- YSc2Zr2 in P4/mbm: r2SCAN meta-GGA average spin moment ms per Zr site including the moments it induces 0.57 μ_B